Simulation summary

1. Sc2Mg2AuHgZn2 [No. 115]: r2SCAN meta-GGA volume-normalized absorption cross section of a small nanosphere in water (400–700 nm) 16 μm²/μm³, volume-normalized absorption cross section of a small nanosphere in water (700–1350 nm) 5.9 μm²/μm³
2. Fe4Zn [I4/m]: r2SCAN meta-GGA volume-normalized absorption cross section of a small nanosphere in water (400–700 nm) 18 μm²/μm³, volume-normalized absorption cross section of a small nanosphere in water (700–1350 nm) 5.7 μm²/μm³
3. MgAu2 [Cmcm]: r2SCAN meta-GGA volume-normalized absorption cross section of a small nanosphere in water (400–700 nm) 23 μm²/μm³, volume-normalized absorption cross section of a small nanosphere in water (700–1350 nm) 2.6 μm²/μm³
4. Ca2AgAu3 [No. 8]: r2SCAN meta-GGA volume-normalized absorption cross section of a small nanosphere in water (400–700 nm) 27 μm²/μm³, volume-normalized absorption cross section of a small nanosphere in water (700–1350 nm) 9.6 μm²/μm³
5. EuSn2P2 [No. 166]: r2SCAN+rVV10 volume-normalized absorption cross section of a small nanosphere in water (400–700 nm) 7.7 μm²/μm³, volume-normalized absorption cross section of a small nanosphere in water (700–1350 nm) 3.4 μm²/μm³
6. Pt2SbTe3 [No. 164]: r2SCAN+rVV10 volume-normalized absorption cross section of a small nanosphere in water (400–700 nm) 14 μm²/μm³, volume-normalized absorption cross section of a small nanosphere in water (700–1350 nm) 4.1 μm²/μm³
7. MgHf2In3 [No. 65]: r2SCAN meta-GGA volume-normalized absorption cross section of a small nanosphere in water (400–700 nm) 11 μm²/μm³, volume-normalized absorption cross section of a small nanosphere in water (700–1350 nm) 5.0 μm²/μm³
8. SrAg2Sn2 [No. 129]: r2SCAN meta-GGA volume-normalized absorption cross section of a small nanosphere in water (400–700 nm) 25 μm²/μm³, volume-normalized absorption cross section of a small nanosphere in water (700–1350 nm) 5.7 μm²/μm³